Calculated properties

At the r2SCAN+rVV10 level, an isolated Cu adatom on strained W(110) (in-plane ε_xx = ε_yy = −3%) shows a distance to the closest W atom at the transition state for the easiest surface hop of 2.48 Å, an adatom z coordinate at the saddle point of the easiest hop, with the clean surface's topmost atom at z = 0 of 2.08 Å, a Bader charge at the transition state for the most favourable hop of -0.13 e and a size of the adatom's Hirshfeld spin moment at the activated state of the easiest hop of 0.00 μB. At the rev-vdW-DF2 level, a single Ir_ad on clean W2N(001) (β-Mo2N type, tetragonal) (remark: the adatom is metastable, as it's lower once it enters or rearranges the surface; the surface is metastable, as it has a lower form) shows a shortest interatomic distance to W at the equilibrium adsorption site (lowest in energy) of 2.61 Å, a vertical adatom height in the most favourable adsorption site, referenced to the clean surface's outermost atom of 1.43 Å, a Bader charge at the lowest-energy site of -0.79 e and an unsigned Hirshfeld spin moment of the adatom in its ground-state adsorption site of 0.00 μB. According to r2SCAN+rVV10, a single Co adatom on Mo(110) with 0.25 ML W substituted into the top layer (remark: functionals disagree on its spin; the added element's arrangement is assumed) has a shortest interatomic distance to W at the equilibrium adsorption site (lowest in energy) of 2.39 Å, a vertical adatom height in the most favourable adsorption site, referenced to the clean surface's outermost atom of 1.76 Å, a Bader charge at the lowest-energy site of -0.27 e and an unsigned Hirshfeld spin moment of the adatom in its ground-state adsorption site of 1.93 μB. At the r2SCAN+rVV10 level, a single Mo adatom on Ta(110) with 0.25 ML W substituted into the top layer (remark: the added element's arrangement is assumed) shows a shortest interatomic distance to W at the equilibrium adsorption site (lowest in energy) of 2.40 Å, a vertical adatom height in the most favourable adsorption site, referenced to the clean surface's outermost atom of 1.66 Å, a Bader charge at the lowest-energy site of -0.41 e and an unsigned Hirshfeld spin moment of the adatom in its ground-state adsorption site of 0.00 μB. At the r2SCAN+rVV10 level, a single Ru adatom on the Ru_0.75W_0.25 surface alloy on Ru(0001) (alloyed in the top layer only) (remark: the program warned about an electronic state; the added element's arrangement is assumed) shows a shortest interatomic distance to W at the equilibrium adsorption site (lowest in energy) of 2.35 Å, a vertical adatom height in the most favourable adsorption site, referenced to the clean surface's outermost atom of 1.78 Å, a Bader charge at the lowest-energy site of -0.24 e and an unsigned Hirshfeld spin moment of the adatom in its ground-state adsorption site of 0.00 μB. According to r2SCAN+rVV10, Rh/WC(0001) (W-terminated, clean), single adatom has a shortest interatomic distance to W at the equilibrium adsorption site (lowest in energy) of 2.50 Å, a vertical adatom height in the most favourable adsorption site, referenced to the clean surface's outermost atom of 1.86 Å, a Bader charge at the lowest-energy site of -0.65 e and an unsigned Hirshfeld spin moment of the adatom in its ground-state adsorption site of 0.46 μB.